C4H6S3 (P21/c, No. 14) by r2SCAN+rVV10 → hole mass (at 9° from the normal to the ab plane) 6.1 m_e, hole mass (along b) 6.7 m_e, hole mass (at 9° from a) 16 m_e
C10H14O4Pd (P21/c, No. 14) by r2SCAN+rVV10 → hole mass (along b) 0.93 m_e
Ga4MnZnS8 (P-4, No. 81) by r²SCAN → hole mass (in the ab plane) 4.5 m_e, hole mass (along c) 4.6 m_e
ULaRbS4 (Imma, No. 74) by r2SCAN+rVV10 → hole mass (along a) 1.4 m_e
SnCuAsSe3 (P21/m, No. 11) by r²SCAN → hole mass (along b) 0.17 m_e, hole mass (at 14° from a) 0.53 m_e, hole mass (at 14° from the normal to the ab plane) 1.9 m_e
Li8FeO6 (P-1) by r2SCAN+U → hole mass (at 8° from [1−11]) 9.7 m_e, hole mass (at 12° from [011]) 25 m_e
PbTa2V2O11 (R-3m) by r²SCAN → hole mass (in the ab plane) 1.6 m_e
K2GeTeO6 (R3, No. 146) by r²SCAN → hole mass (in the ab plane) 7.2 m_e, hole mass (along c) 38 m_e